Calculated properties

Compound  Space group  Case  Theory  Remark  Result
SiH3F(ads) → SiH2F(ads) + H(ads) on the Mo(111) surface  -  -  RPBE//rev-vdW-DF2  not checked against measurements  reaction energy (each species adsorbed separately) -1.43 eV
monoclinic HfO2(010) between TiN(001) electrodes  -  O atom (bonded to 1 Hf at 1.93 Å, 1 Ti at 2.00 Å and 1 La at 2.18 Å; bonded to the added La; 1.9 Å into the monoclinic HfO2(010) from the electrode's outer plane) at La on Hf's site (2.8 Å into the monoclinic HfO2(010) from the electrode's outer plane) in a stack  r2SCAN ΔSCF  atoms' shifts narrowly missed their lab check; one small model of the interface; the stack has a lower, rebuilt form; the shift's zero is unsure by a few tenths of an eV  core-level O 1s binding-energy shift (relative to the mean line 3 to 5.5 Å from the metal in the monoclinic HfO2(010) without the defect) -1.02 eV
α-quartz silica  -  interstitial H adjacent to Al on the Si site (H(i)–Al(Si)), charge -1, spin 1/2, about C1 symmetry, nucleus: H with 6 O at 2.24 to 2.48 Å, 1 Al at 2.44 Å and 1 Si at 2.53 Å, part of the defect and with the most spin  PBEsol on HSE06 geometries  this charge is never the stable one  isotropic ¹H hyperfine coupling a 1320 MHz; axial ¹H hyperfine coupling b (A∥ = a + 2b) 2.26 MHz; net spin on the atom (in its Voronoi cell) 0.789 electrons
NH2/InP(110), clean surface  -  molecularly adsorbed at 0.68 per nm²  r2SCAN+rVV10  this method missed its lab check  adsorption energy (negative if bound) -1.69 eV
AlCl3 on clean Al(111)  -  molecularly adsorbed at 0.91 per nm²  r2SCAN+rVV10  some Bader basins are ill defined  net Bader charge on the adsorbate -1.08 e
bare Pt(111)  -  reaction MoCl5 → MoCl4* + Cl* at a full inhibitor layer of trimethoxy(propyl)silane (bound by Si(nPr)(OMe)3 → SiC6H15O3* + ½ H2; 1.8 per nm²), 1.67 nm² cell, gas at 10 Pa  transition-state theory on r2SCAN+rVV10  not checked against measurements; from a constrained structure, not a true saddle; the adsorbed precursor is ionized, so this holds only at about one per cell; the inhibitors move aside, over an unknown barrier; the rate leaves out the wait in a deeper state, so may be far too fast; the top may be a constrained point on the way into the layer; with estimated vibrations  Arrhenius activation energy of the reaction from the adsorbed state (400 °C) 0.29 eV; log10 of the prefactor of the reaction from the adsorbed state in s⁻¹ (400 °C) 12.2; log10 of the rate constant of the reaction from the adsorbed state in s⁻¹ (400 °C) 10.0; log10 of the forward rate per site in s⁻¹, ignoring the reverse reaction (400 °C) 4.1
fluorite CoSi2 Σ11 (113)[1-10] symmetric tilt boundary with Co replacing Si  -  number of solute atoms per unit GB area = 2.13 nm⁻²  DFT (LDA)  the functionals differ on the solute's moment  magnetic moment of the Co solute 0.00 μB
CH3C(CH2)CH3 on Si-terminated TaSi2(10-12)  -  -  optB88-vdW//rev-vdW-DF2  the same calculation in rev-vdW-DF2 missed its lab check  adsorption energy (negative if bound) -0.91 eV; formation energy (against CH4(g) and H2(g)) 2.36 eV
Si-O scission by HF with HOAc (aqueous, SiO2 modeled as the cluster Si(OH)3-OSi(OH)3)  -  3 further explicit waters, etchant at 1 mol/L, its parts already together, a second alternative to the lowest path found, associative path  PBE0-D3(BJ)/SMD//B3LYP-D4  this method missed its lab check  Gibbs energy barrier at 25 °C (largest rise from the reactants or any minimum reached first) 54.2 kJ/mol
zinc-blende boron phosphide  F-43m  interstitial Na (Na(i)), q = +1  DFT (PBEsol)  -  distance from Na to B (the 4 nearest B) 2.08 Å; stretching force constant between Na and B (the 4 nearest B) 7.9 eV/Å²; distance from Na to P (the 6 nearest P) 2.37 Å; stretching force constant between Na and P (the 6 nearest P) 6.7 eV/Å²
bare TiN(100)  -  reaction Ru(tmm)(CO)3 → Ru(tmm)(CO)2* + CO* (Ru(tmm)(CO)3 = tricarbonyl(trimethylenemethane)ruthenium) at a full inhibitor layer of N,N-dimethylaniline (bound by PhNMe2 → C8H10N* + ½ H2; 2.2 per nm²), 1.78 nm² cell, gas at 10 Pa  transition-state theory on optB88-vdW//r2SCAN+rVV10  not checked against measurements; a by-product's leaving isn't counted; its electronic state is in doubt; the product can fall back, so it assumes a further step that takes 1 s; with estimated vibrations  log10 of the net rate per site in s⁻¹, ignoring competing reactions (150 °C) -20.3; log10 of the net rate per site in s⁻¹, ignoring competing reactions (250 °C) -19.0; log10 of the net rate per site in s⁻¹, ignoring competing reactions (350 °C) -18.1
MgF2 (110)  -  reaction MgH* + F* + SiH4(g) → MgH2* + SiH3F(g) at a top Mg atom (originally bonded to 5 F), surface area of 1.58 nm² per cell  ωB97M-V//r2SCAN+rVV10  not checked against measurements; a state may be metastable  reaction energy of the ligand's uptake 1.41 eV
freestanding ZrO2 membrane with (101) faces and 8 cation layers, derived from the polar oIII polymorph (Pca2_1)  -  polar c axis, 1×2 supercell, 1 OH⁻ adsorbed on the positive surface and as many H⁺ on the negative surface per 74 Å² cell  LDA on r2SCAN+rVV10 geometries  not checked against measurements  energy of the crystal that it was cut from relative to the bulk monoclinic (P21/c) phase 40.1 meV per cation
gas-phase EI fragmentation pathway InH2F + e⁻ → InHF + H⁺ + 2e⁻  -  -  ωB97M-V//ωB97X-D3(BJ)  not checked against measurements  thermochemical threshold energy at 0 K 16.41 eV
Ru (0001), bare  -  bis(ethylcyclopentadienyl)ruthenium adsorbed on a full inhibitor layer of butanal (bound by butanal → C4H7O* + ½ H2; 3.8 per nm²), A = 1.57 nm² per cell  transition-state theory on r2SCAN+rVV10  not checked against measurements; with estimated vibrations  Arrhenius activation energy of molecular desorption (250 °C) 0.71 eV; log10 of the prefactor of molecular desorption in s⁻¹ (250 °C) 18.2; log10 of the rate constant of molecular desorption in s⁻¹ (150 °C) 9.8; log10 of the rate constant of molecular desorption in s⁻¹ (250 °C) 11.4; log10 of the rate constant of molecular desorption in s⁻¹ (350 °C) 12.5
anatase titanium dioxide  -  Cr on the Ti site (Cr(Ti)), most stable configuration of each charge state  DFT (r2SCAN)  not checked against measurements  relaxation volume (charge -1, Fermi level at the valence band top) -1.1 Å³; relaxation volume (charge -1, Fermi level at the conduction band bottom) -0.5 Å³
dissociative electron attachment to gas-phase SbOF yielding F⁻ and SbO  -  -  PBE0-D3(BJ)//ωB97X-D3(BJ)  not checked against measurements  thermochemical threshold energy at 0 K 1.34 eV
non-crystalline Al2O3 layer over a non-crystalline In3GaZn2O8 underlayer  -  O atom (bonded to 1 H at 1.00 Å, 1 Al at 2.04 Å and 2 In at 2.16 to 2.48 Å; bonded to the added H; 0.7 Å into the amorphous In3GaZn2O8 from the interface) at an O vacancy with added 2 H (charge +3; spin moment 1 μB; 1.9 Å into the amorphous In3GaZn2O8 from the interface) in a stack  HSE06 ΔSCF  atoms' shifts narrowly missed their lab check; one small model of the interface; the mean of any spin-split line; includes a wider rearrangement of the stack; the passivant doesn't stay bonded at the defect  core-level O 1s binding-energy shift (relative to the same atom without the defect) 2.09 eV
atomic O adsorbed on hydroxylated α-Al2O3(0001), with 15.3 bridging OH per nm²  -  coverage of 0.73 nm⁻²  r2SCAN+rVV10  not checked against measurements  adsorption energy (negative if bound) -1.16 eV; adsorption energy (against half a free O2 molecule) 1.68 eV
gaseous Ga(iPr-amd)  -  iPr-amd: N,N'-diisopropylacetamidinato  ωB97M-V//PBE0-D3(BJ)  -  ground-state spin multiplicity 1
CsHg2  Imma  r2SCAN structure, axes a < b < c  r2SCAN + Boltzmann transport with a constant relaxation time  this method missed its lab check on Hall coefficients for a constant mean free path; a component's sign depends on the scattering that is assumed  ordinary weak-field Hall coefficient at 295 K (negative if electron-like) (field along a) -7.27 ×10⁻¹⁰ m³/C; ordinary weak-field Hall coefficient at 295 K (negative if electron-like) (field along b) -7.95 ×10⁻¹⁰ m³/C; ordinary weak-field Hall coefficient at 295 K (negative if electron-like) (field along c) -2.85 ×10⁻¹⁰ m³/C; ordinary weak-field Hall coefficient at 295 K (negative if electron-like) (averaged over directions) -6.02 ×10⁻¹⁰ m³/C
monoclinic hafnium oxide  P2_1/c  interstitial H adjacent to F on the O site (H(i)–F(O)), at the O site with 3 Hf neighbors (average distance 2.08 Å), spin moment 1 μB in the +1 charge state and 0 μB in the 0 charge state, with the +1 charge state in a metastable structure  hybrid DFT (HSE06)  one charge is never the lowest (negative U); such energies were too low in their lab check  vertical emission energy if radiative (electron capture at charge +1) 1.24 eV; vertical photoionization energy (electron release from charge 0) 5.21 eV
bare (111)-oriented copper surface  -  F atom (bonded to Ta; F-Ta 1.88 Å; one of 4 alike) of intact adsorbed TaF5, surface coverage 1.14 nm⁻²  r2SCAN ΔSCF on r2SCAN+rVV10 geometries  its lab check passed, but had no case like this  core-level F 1s binding energy (from the Fermi level, calibrated to one measured line) 684.82 eV
reaction SiH2OH* → SiHOH* + H* on Ru/Si-terminated CsCl-type RuSi(110)  -  -  r2SCAN+rVV10//rev-vdW-DF2  the same calculation in rev-vdW-DF2 missed its lab check  activation barrier from the adsorbed reactant 0.61 eV